First-principles data

We ran DFT-r2SCAN on an In atom (neighbours O at 2.09, 2.11, 2.13, 2.15 and 2.25 Å; nearest metal Ga at 2.97 Å; 2.03 Å from the defect) at an O vacancy (charge +1; the missing O was bonded to 2 In and 1 Ga; nearest metals Ga at 1.8 Å, In at 2.0 Å, In at 2.5 Å, Ga at 3.5 Å and In at 3.5 Å) in amorphous InGaZnO4 (cooled at 270 K/ps) (remark: a learned potential made the glass; this form is never the stable one in HSE06) and found that its local s spin magnetization inside the PAW sphere is 0.013 electrons, its on-site p spin magnetisation within the PAW radius is 0.017 electrons and its local d spin magnetization in the PAW sphere is 0.007 electrons.